DFT results

Calculations on Nb3W5 [Im-3m, #229] with DFT-PBEsol yield a density of states N(E) averaged over approximately E_F ± 0.2 eV of 0.442 states/eV per atom, a Hill shear modulus of 113.0 GPa, an isotropic Young's modulus in the Voigt–Reuss–Hill (VRH) scheme of 297.2 GPa, an elastic constant C11 of 450.0 GPa, an elastic constant C12 of 177.0 GPa and an elastic constant C44 of 99.59 GPa. Calculations on La4O [Pm-3m, #221] ((110) plane strained biaxially by -0.8%) with TM yield a density of states N(E) averaged over approximately E_F ± 0.2 eV of 1.084 states/eV per atom, an E(ε) − E(0) of 1.442 meV atom⁻¹ and a mean in-plane stress σ_∥ (positive = tensile) of -0.892 GPa. Calculations on BaCd2Sb [P4mm, #99] (fixed BaIn2Sb cell) with r2SCAN+D3(BJ) yield a density of states N(E) averaged over approximately E_F ± 0.2 eV of 0.471 states/eV per atom and a mean magnitude of the group velocity on the Fermi surface of 4.581 10⁵ m/s. With WC, we obtain for InAuSn [F-43m, #216] (fixed InNiSn cell) a density of states N(E) averaged over approximately E_F ± 0.2 eV of 0.250 states/eV per atom and a mean magnitude of the group velocity on the Fermi surface of 11.47 10⁵ m/s. With hybrid DFT (HSE06), we obtain for MgHf3C [Pm-3m] (on the lattice of MgTi3C) a density of states N(E) averaged over approximately E_F ± 0.2 eV of 0.285 states/eV per atom. Calculations on Zr2Nb2CN3 [Cmmm, #65] with optB88-vdW yield a density of states N(E) averaged over approximately E_F ± 0.2 eV of 0.346 states/eV per atom. With revTPSS, we obtain for NiAs-type PtSn [P63/mmc, #194] (+1.5% biaxial strain in (0001), no Poisson relaxation) a density of states N(E) averaged over approximately E_F ± 0.2 eV of 0.368 states/eV per atom, a mean magnitude of the group velocity on the Fermi surface of 9.901 10⁵ m/s, an E(ε) − E(0) of 9.134 meV atom⁻¹ and a mean in-plane stress σ_∥ (positive = tensile) of 4.597 GPa. With DFT (LDA), we obtain for ZrAgGa [I4mm] a density of states N(E) averaged over approximately E_F ± 0.2 eV of 0.409 states/eV per atom and a mean magnitude of the group velocity on the Fermi surface of 5.128 10⁵ m/s. Calculations on Ni5SbTe2 [I4/mmm, #139] with LDA (VWN) yield a density of states N(E) averaged over approximately E_F ± 0.2 eV of 0.704 states/eV per atom. Calculations on AlB2-type CaSi2 [P6/mmm, #191] with hybrid DFT (HSE06) yield a density of states N(E) averaged over approximately E_F ± 0.2 eV of 0.477 states/eV per atom and a mean magnitude of the group velocity on the Fermi surface of 7.046 10⁵ m/s. With TM, we obtain for MgZn2Sb2 [P-3m1] a density of states N(E) averaged over approximately E_F ± 0.2 eV of 0.176 states/eV per atom. Calculations on AuAg3 [I4/mmm, #139] (-3% biaxial strain in (001), no Poisson relaxation) with DFT-PBEsol yield a density of states N(E) averaged over approximately E_F ± 0.2 eV of 0.247 states/eV per atom, a mean magnitude of the group velocity on the Fermi surface of 13.25 10⁵ m/s, an E(ε) − E(0) of 29.64 meV atom⁻¹ and a mean in-plane stress σ_∥ (positive = tensile) of -10.30 GPa. Calculations on Au2CuSi [P4/mmm] with PBEsol+SOC yield a density of states N(E) averaged over approximately E_F ± 0.2 eV of 0.305 states/eV per atom and a mean magnitude of the group velocity on the Fermi surface of 8.784 10⁵ m/s. With hybrid DFT (HSE06), we obtain for ZrNi4Sn [F-43m, #216] (fixed ZrNi4Zn cell) a density of states N(E) averaged over approximately E_F ± 0.2 eV of 0.683 states/eV per atom. Calculations on W2AuPd3 [Pmm2] with DFT (r2SCAN) yield a density of states N(E) averaged over approximately E_F ± 0.2 eV of 0.508 states/eV per atom. With DFT (LDA), we obtain for LaRuSi3 [I4mm, #107] a density of states N(E) averaged over approximately E_F ± 0.2 eV of 0.379 states/eV per atom.